Computed values

Within r2SCAN, InAl3As4 (Fmmm) is found to have a density of states within about 0.4 eV of the Fermi level of 0.382 states/eV per atom. Within N12, PtPdNi2 (R-3m) (spin-restricted) is found to have a density of states within about 0.4 eV of the Fermi level of 2.034 states/eV per atom. Au2ZnGa3 (P42/mcm) was studied in r2SCAN+SOC, where its density of states within about 0.4 eV of the Fermi level equals 0.339 states/eV per atom. TiNb3Co8Al4 (Pm-3m) was studied in r2SCAN, where its density of states within about 0.4 eV of the Fermi level equals 0.318 states/eV per atom, its spin polarisation near the Fermi level equals 91.67 % and its largest spin moment on one atom equals 1.075 μB.